Computed values

TiRh4Al5 (P4/mmm), -1.5% biaxial strain in the (001) plane
functional: r2SCAN
volume: 14 Å³/atom